First-principles data

Compound, System, Theory, Remark, Result
a-Al2O3 with OH coverage of 7.2 nm⁻², "C atom (bonded to 2 C and N) of intact adsorbed aniline, coverage 0.90 × 10¹⁴ cm⁻²", r²SCAN ΔSCF on r²SCAN+rVV10 geometries, "one small patch, and a learned potential made the glass; the surface is metastable, as it has a lower form", "C 1s binding energy (referenced to the vacuum level of the adsorbate-free surface, calibrated to one measured line) 291.52 eV"
β-Si3N4(0001) with 6.0 NH2 and 6.0 NH per nm², "C atom (in C2H4O; bonded to H, O and C, and to N of the surface) of reacted MeCHO (turned into C2H6NO (with NH2 from the slab, on Si)), coverage 0.67 per nm²", r²SCAN ΔSCF on r²SCAN+rVV10 geometries, "its lab check passed, but had no case like this; other products may be lower", "C 1s binding energy (referenced to the vacuum level of the adsorbate-free surface, calibrated to one measured line) 291.12 eV"
"gaseous (1,5-cyclooctadiene)dimethylplatinum (PtMe2(cod))", "C atom (bonded to H, 2 C and Pt; one of 4 alike), isolated-molecule calculation", RPBE ΔSCF on r²SCAN+rVV10 geometries, "its lab check passed, but lacked some of these elements", C 1s XPS binding energy on the vacuum scale with single-line experimental calibration 290.08 eV; XPS chemical shift of C 1s vs. C bonded to 4 H in CH4(g) -0.76 eV
gaseous N-methylmethanimine (MeNCH2), "C atom (bonded to 2 H and N), isolated-molecule calculation", RPBE ΔSCF on r²SCAN+rVV10 geometries, -, C 1s XPS binding energy on the vacuum scale with single-line experimental calibration 291.76 eV; XPS chemical shift of C 1s vs. C bonded to 4 H in CH4(g) 0.92 eV
"bare, unpassivated (-111) surface of the monoclinic polymorph of HfO2", "C atom (bonded to O and Mo; one of 5 alike) of intact adsorbed Mo(CO)6, coverage 0.76 × 10¹⁴ cm⁻²", r²SCAN ΔSCF on r²SCAN+rVV10 geometries, "its lab check passed, but had no case like this", "C 1s binding energy (referenced to the vacuum level of the adsorbate-free surface, calibrated to one measured line) 291.94 eV"
"gaseous N,N'-dimethylacetamidine (HMe-amd)", "C atom (bonded to 2 N and C), isolated molecule", r²SCAN ΔSCF on r²SCAN+rVV10 geometries, -, "C 1s XPS binding energy on the vacuum scale with single-line experimental calibration 292.06 eV; XPS chemical shift of C 1s vs. C bonded to 4 H in CH4(g) 1.22 eV; C 1s BE shift, initial-state part (reference: C bonded to 4 H in gas-phase CH4) 2.17 eV; screening term in ΔE_B(C 1s) relative to C bound to 4 H in CH4(g) -0.95 eV"
"H-covered Ru(0001) (θ = 1 ML, fcc sites)", "C atom (in C2H5O; bonded to 3 H and C) of reacted MeCHO (turned into C2H5O (with H from the slab, on Ru)), coverage 0.99 × 10¹⁴ cm⁻²", r²SCAN ΔSCF on r²SCAN+rVV10 geometries, other products may be lower; the hole is probably overscreened in this small cell, C 1s core-electron binding energy (CEBE) from E_F on a scale anchored to one measured line 284.88 eV
clean C54 TiSi2(001) surface, "C atom (in C8H21N2Si; bonded to 3 H and C; one of 6 alike) of reacted SiH2(NHtBu)2 (split into C8H21N2Si (on Si and Ti) and H (on Si)), coverage 0.64 × 10¹⁴ cm⁻²", r²SCAN ΔSCF on r²SCAN+rVV10 geometries, "its lab check passed, but had no case like this; the thin slab distorts; the surface is metastable, as it has a lower form; other products may be lower; the hole is probably overscreened in this small cell", C 1s core-electron binding energy (CEBE) from E_F on a scale anchored to one measured line 285.32 eV
bare Co(0001), "C atom (in C5O5W; bonded to O and W, and to 3 Co of the surface) of reacted W(CO)6 (split into C5O5W (on Co) and CO (on Co)), coverage 1.19 per nm²", r²SCAN ΔSCF on r²SCAN+rVV10 geometries, "its lab check passed, but had no case like this; other products may be lower", C 1s core-electron binding energy (CEBE) from E_F on a scale anchored to one measured line 285.23 eV
gaseous ethane (C2H6), "C atom (bonded to 3 H and C; one of 2 alike), isolated-molecule calculation", RPBE ΔSCF on r²SCAN+rVV10 geometries, -, C 1s XPS binding energy on the vacuum scale with single-line experimental calibration 290.70 eV; XPS chemical shift of C 1s vs. C bonded to 4 H in CH4(g) -0.14 eV
amorphous SiO2 with 4.1 OH per nm², "C atom (in a molecule with no bond to the surface; bonded to 2 H and 2 C; one of 2 alike) of intact adsorbed trimethyl(pyrrolidino)silane, coverage 0.69 per nm²", r²SCAN ΔSCF on r²SCAN+rVV10 geometries, "its lab check passed, but had no case like this; one small patch, and a learned potential made the glass; the surface is metastable, as it has a lower form; at best metastable, as a reacted form is lower", "C 1s binding energy (referenced to the vacuum level of the adsorbate-free surface, calibrated to one measured line) 290.14 eV"
clean (111) surface of iridium, "C atom (bonded to H and 2 C, and to 2 Ir of the surface) of intact adsorbed (1,3-cyclohexadiene)(methylcyclopentadienyl)iridium, coverage 0.98 × 10¹⁴ cm⁻²", RPBE ΔSCF on r²SCAN+rVV10 geometries, "its lab check passed, but had no case like this; partly dissociated, with a bond stretched by over 18%", C 1s core-electron binding energy (CEBE) from E_F on a scale anchored to one measured line 284.78 eV
gaseous (cyclopentadienyl)tris(dimethylamido)zirconium (ZrCp(NMe2)3), "C atom (bonded to H, 2 C and Zr; one of 5 alike), isolated molecule", HSE06 ΔSCF on r²SCAN+rVV10 geometries, "its lab check passed, but lacked some of these elements", C 1s XPS binding energy on the vacuum scale with single-line experimental calibration 289.95 eV; XPS chemical shift of C 1s vs. C bonded to 4 H in CH4(g) -0.89 eV
bare amorphous InGaZnO4, "C atom (bonded to 2 H, C and In, and to Zn of the surface) of intact adsorbed InEt3, coverage 0.86 per nm²", r²SCAN ΔSCF on r²SCAN+rVV10 geometries, "its lab check passed, but had no case like this; one small patch, and a learned potential made the glass; at best metastable, as a reacted form is lower", "C 1s binding energy (referenced to the vacuum level of the adsorbate-free surface, calibrated to one measured line) 289.63 eV"
gaseous methylamine (MeNH2), "C atom (bonded to 3 H and N), isolated-molecule calculation", RPBE ΔSCF on r²SCAN+rVV10 geometries, -, C 1s XPS binding energy on the vacuum scale with single-line experimental calibration 291.57 eV; XPS chemical shift of C 1s vs. C bonded to 4 H in CH4(g) 0.73 eV
bare NiAl(110), "C atom (bonded to H and 2 O, and to Ni of the surface) of intact adsorbed HCOOH, coverage 1.08 per nm²", r²SCAN ΔSCF on r²SCAN+rVV10 geometries, "its lab check passed, but had no case like this", C 1s core-electron binding energy (CEBE) from E_F on a scale anchored to one measured line 286.13 eV
"Si(100)-(2×1), with one F on each dimer atom", "C atom (in C4H10Ga; bonded to 2 H, C and Ga; one of 2 alike) of reacted GaEt3 (split into C4H10FGa (with F from the slab, with no bond to the surface) and C2H5 (on Si)), coverage 0.85 per nm²", r²SCAN ΔSCF on r²SCAN+rVV10 geometries, "its lab check passed, but had no case like this; other products may be lower", "C 1s binding energy (referenced to the vacuum level of the adsorbate-free surface, calibrated to one measured line) 289.72 eV"
"gaseous N,N'-dimethyl-2,4-pentanediimine (enamine) (Hnacnac)", "C atom (bonded to 3 H and N; C-N 1.44 Å), isolated-molecule calculation", HSE06 ΔSCF on r²SCAN+rVV10 geometries, -, C 1s XPS binding energy on the vacuum scale with single-line experimental calibration 291.59 eV; XPS chemical shift of C 1s vs. C bonded to 4 H in CH4(g) 0.75 eV
bare AlN(10-10), "C atom (in CH3; bonded to 3 H, and to Al of the surface) of reacted AlMe2Cl (split into CH3AlCl (on Al and N) and CH3 (on Al)), coverage 1.08 per nm²", PBEsol ΔSCF on r²SCAN+rVV10 geometries, "its lab check passed, but had no case like this; other products may be lower", "C 1s binding energy (referenced to the vacuum level of the adsorbate-free surface, calibrated to one measured line) 287.63 eV"
clean (100) facet of the cubic polymorph of TaN (distorted structure), "C atom (in C3H5O2; bonded to 3 H and C) of reacted EtCOOH (split into C3H5O2 (on Ta) and H (on Ta)), coverage 0.65 × 10¹⁴ cm⁻²", PBEsol ΔSCF on r²SCAN+rVV10 geometries, "its lab check passed, but had no case like this; the thin slab distorts; the surface is metastable, as it has a lower form; the slab is probably too thin, so it may be 0.4 eV off; other products may be lower; the hole is probably overscreened in this small cell; a charge-transfer final state, so the main line may lie higher", C 1s core-electron binding energy (CEBE) from E_F on a scale anchored to one measured line 286.18 eV
clean (110) surface of molybdenum, "C atom (bonded to H, 2 C and Hf; C-C 1.42 to 1.47 Å, C-Hf 2.47 Å) of intact adsorbed HfCp2Me2, coverage 0.89 × 10¹⁴ cm⁻²", PBEsol ΔSCF on r²SCAN+rVV10 geometries, "its lab check passed, but had no case like this; partly dissociated, with a bond stretched by over 18%; at best metastable, as a reacted form is lower", C 1s core-electron binding energy (CEBE) from E_F on a scale anchored to one measured line 284.21 eV
"bare CoSi2(111), ending in a Si-Co-Si trilayer", "C atom (in C4H10AlO; bonded to 3 H and C; one of 2 alike) of reacted AlMe2(OiPr) (split into C4H10AlO (on Co and Si) and CH3 (on Si)), coverage 0.91 per nm²", RPBE ΔSCF on r²SCAN+rVV10 geometries, "its lab check passed, but had no case like this; other products may be lower; the hole is probably overscreened in this small cell", C 1s core-electron binding energy (CEBE) from E_F on a scale anchored to one measured line 285.25 eV
bare GaN(10-10), "C atom (in C4H12NSi; bonded to 3 H and N; one of 2 alike) of reacted SiMe3(NMe2) (split into C4H12NSi (on Ga and N) and CH3 (on Ga)), coverage 1.01 per nm²", PBEsol ΔSCF on r²SCAN+rVV10 geometries, "its lab check passed, but had no case like this; other products may be lower", "C 1s binding energy (referenced to the vacuum level of the adsorbate-free surface, calibrated to one measured line) 291.20 eV"
bare TiN (100) substrate, "C atom (bonded to 2 H and 2 C; one of 2 alike) of intact adsorbed BuOH, coverage 0.86 × 10¹⁴ cm⁻²", r²SCAN ΔSCF on r²SCAN+rVV10 geometries, "its lab check passed, but had no case like this; the hole is probably overscreened in this small cell", C 1s core-electron binding energy (CEBE) from E_F on a scale anchored to one measured line 286.53 eV